| Formula | Symmetry | Method | Density of electronic states g(E) within roughly 0.2 eV on either side of the Fermi level [states/eV per atom] | Mean carrier speed at the Fermi energy [10⁵ m/s] | Spin polarization near E_F [%] | Largest atomic spin magnetic moment [μB] |
|---|---|---|---|---|---|---|
| Ti2CoCu | P4mm | DFT (PBE) | 1.017 | 2.106 | -29.54 | 0.874 |